First-principles data

formula; system; functional; mean interatomic distance of the S-W bonds to the surface [Å]; average Bader charge on each molecule's largest adsorbed fragment [e]; change in surface dipole moment per simulation cell from the uninhibited surface (positive when its positive end faces outward) [e Å]
clean W(110); inhibitor layer of diethyl disulfide (bound by Et2S2 → 2 C2H5S*), grafting density 0.7 molecules/nm², 1.48 nm² simulation cell; r2SCAN+rVV10; 2.43; -0.61; 0.94